Simulation summary

At the DFT-r2SCAN level, ZrGeO4 in I41/amd shows a mean Zr on-site force constant of 336 N/m, a mean Ge on-site force constant of 604 N/m and a mean O on-site force constant of 270 N/m.
According to r2SCAN+rVV10, GeAsTe₃ in P3̄1m, #162 has a mean Ge on-site force constant of 181 N/m, a mean As on-site force constant of 59 N/m and a mean Te on-site force constant of 81 N/m.
According to r2SCAN+U, VP₂O₇ in C2/c, #15 has a mean V on-site force constant of 543 N/m, a mean P on-site force constant of 1041 N/m and a mean O on-site force constant of 394 N/m.
According to DFT-r2SCAN, Re₃As₇ in Im3̄m, #229 has a mean Re on-site force constant of 252 N/m and a mean As on-site force constant of 177 N/m.
According to r2SCAN+U, VB₄O₇ in Cmcm, #63 has a mean V on-site force constant of 247 N/m, a mean B on-site force constant of 489 N/m and a mean O on-site force constant of 423 N/m.
According to r2SCAN+rVV10, AgCuHgGeSe₄ in I4̄, #82 has a mean Ag on-site force constant of 57 N/m, a mean Cu on-site force constant of 72 N/m, a mean Hg on-site force constant of 58 N/m, a mean Ge on-site force constant of 184 N/m and a mean Se on-site force constant of 126 N/m.
According to DFT-r2SCAN, In₆WO₁₂ in R3̄, #148 has a mean In on-site force constant of 254 N/m, a mean W on-site force constant of 523 N/m and a mean O on-site force constant of 204 N/m.
At the r2SCAN+rVV10 level, BiGeTe₃ in P3̄1m, #162 shows a mean Bi on-site force constant of 73 N/m, a mean Ge on-site force constant of 175 N/m and a mean Te on-site force constant of 82 N/m.
According to DFT-r2SCAN, InSi₂₃ in Pm3̄n, #223 has a mean In on-site force constant of 27 N/m and a mean Si on-site force constant of 195 N/m.
According to DFT-r2SCAN, orthorhombic gadolinium indate has a mean Gd on-site force constant of 204 N/m, a mean In on-site force constant of 283 N/m and a mean O on-site force constant of 163 N/m.
According to r2SCAN+rVV10, PtSeS in P2₁/m, #11 has a mean Pt on-site force constant of 317 N/m, a mean Se on-site force constant of 172 N/m and a mean S on-site force constant of 166 N/m.
According to r2SCAN+rVV10, CaAg₂Te₂ in P3̄m1, #164 has a mean Ag on-site force constant of 35 N/m, a mean Ca on-site force constant of 58 N/m and a mean Te on-site force constant of 89 N/m.
At the DFT-r2SCAN level, cesium zirconate in Cmcm, #63 shows a mean Cs on-site force constant of 42 N/m, a mean Zr on-site force constant of 448 N/m and a mean O on-site force constant of 155 N/m.
At the r2SCAN+rVV10 level, Bi₈Se₉ in R3̄m, #166 shows a mean Bi on-site force constant of 84 N/m and a mean Se on-site force constant of 70 N/m.
According to DFT-r2SCAN, LiYb₂Cl₅ in C2/c, #15 has a mean Li on-site force constant of 27 N/m, a mean Yb on-site force constant of 74 N/m and a mean Cl on-site force constant of 61 N/m.
At the r2SCAN+rVV10 level, CdAlSbSe in R3m shows a mean Cd on-site force constant of 81 N/m, a mean Al on-site force constant of 148 N/m, a mean Sb on-site force constant of 149 N/m and a mean Se on-site force constant of 117 N/m.